First-principles data

* polar orthorhombic (Pca21) ZrO2 with Te on 3.12% of the cation sites, σ = 0, Zr31TeO64 SQS (one configuration), monodomain, direction 1 = longest axis, direction 3 = +P defined from the fluorite structure: DFT (r2SCAN) (remark: not checked against measurements) elastic stiffness constant C44 86 GPa, elastic stiffness constant C55 84 GPa, elastic stiffness constant C66 117 GPa
* polar orthorhombic (Pca21) HfO2 with Si on 3.12% of the cation sites, stress-free, one quasi-random Hf31SiO64 cell, single domain, axis 1 the long one and 3 along the polarization as counted from fluorite: hybrid DFT (HSE06) (remark: not checked against measurements) elastic stiffness constant C11 317 GPa, elastic stiffness constant C22 395 GPa, elastic stiffness constant C33 401 GPa, elastic stiffness constant C23 128 GPa, elastic stiffness constant C13 85 GPa, elastic stiffness constant C12 117 GPa
* zinc blende GaAs, K-on-Ga substitution, off-centre K configuration, q = -2, n_def = 1 × 10^20 cm^-3, phonon–electron scattering omitted: PBEsol (partly with r2SCAN force constants) + T-matrix and Boltzmann transport (remark: the same calculation in r2SCAN missed its lab check on dopants that give free carriers; the defect's scattering is probably a little low; from a small supercell, whose images affect the defect strongly; rough, as an atom is too loosely held to be harmonic) lattice thermal conductivity at room temperature with a boundary scattering length of 20 nm 4.06 W/m-K, lattice thermal conductivity at room temperature with a boundary scattering length of 100 nm 6.44 W/m-K, lattice thermal conductivity at room temperature with a boundary scattering length of 1000 nm 8.80 W/m-K
* Lu2Ni3Si5 [Ibam], structure optimized with r2SCAN, axes chosen so that b > a > c: LAK (ρ₀λ)_a, constant mean free path 32.4 ×10⁻¹⁶ Ω m², ρλ along the b axis at constant λ 21.5 ×10⁻¹⁶ Ω m², ρ₀λ product along c (constant mean free path approximation) 19.0 ×10⁻¹⁶ Ω m², ρλ (constant λ, from direction-averaged σ) 23.1 ×10⁻¹⁶ Ω m²
* c-Si, substitutional Pt, μ_tot(q = 0) = 0 μB, μ_tot(q = -1) = 1 μB: hybrid DFT (HSE06) (remark: the spin is unsure; such energies were too low in their lab check) photon energy of vertical emission on electron capture at charge 0, if radiative 0.11 eV, vertical photoionisation energy for electron release from charge state -1 0.39 eV, vertical emission energy for radiative hole capture at charge state -1 0.75 eV, vertical valence-band-to-defect transition energy, initial charge 0 1.03 eV
* clean (0001) facet of Ru, reaction Ru(PhEt)(Et-chd) → Ru(PhEt)* + Et-chd* (Ru(PhEt)(Et-chd) = (1-ethyl-1,4-cyclohexadiene)(ethylbenzene)ruthenium) at a full inhibitor layer of trimethoxy(propyl)silane (bound by Si(nPr)(OMe)3 → SiC6H15O3* + ½ H2; 1.9 per nm²), slab cell with a surface area of 1.57 nm²: r2SCAN+rVV10 (remark: not checked against measurements; a higher saddle may lie on the way; from a constrained structure, not a true saddle; the inhibitors move aside, over an unknown barrier) transition-state energy referenced to the reactants at infinite separation 1.90 eV, barrier height measured from the adsorbed state 2.76 eV, ΔE_TS = E_TS(with inhibitor) − E_TS(without inhibitor), best site on each surface 4.01 eV
* amorphous InGaZnO4 with a low mass density of 5.24 g cm⁻³, O atom (bonded to 2 In and 1 Zn; to 3 In and 1 Zn without the defect; 2.35 Å from the defect) at an O vacancy (charge +2; the missing O was bonded to 2 In and 2 Zn; nearest metals In at 2.0 Å, Zn at 2.2 Å, Zn at 2.3 Å, Ga at 3.4 Å and Ga at 3.8 Å): DFT (r2SCAN) (remark: not checked against measurements; a learned potential made the glass; includes a lasting rearrangement of the glass; without the cell's charged background, about 0.2 eV higher per unit of positive charge; with the core hole its sign may differ) O 1s BE shift (initial state only) vs. mean O BE of the defect-free film 0.51 eV, initial-state O 1s core-level binding energy shift relative to the same atom in the defect-free structure 0.67 eV
* clean (111) facet of Cu, reaction SiMe3(NHSiMe3) → hmds* + H* (by N-H scission; SiMe3(NHSiMe3) = hexamethyldisilazane), slab cell with a surface area of 0.88 nm²: RPBE//r2SCAN+rVV10 (remark: r2SCAN+rVV10 missed its lab check on barriers; crowded by its periodic images) barrier height measured from the adsorbed state 2.50 eV, transition-state energy referenced to the reactants at infinite separation 3.07 eV